Simulation summary

With r²SCAN, we obtain for the MoSi2–Si(100) interface a γ_int of 1.71 J/m².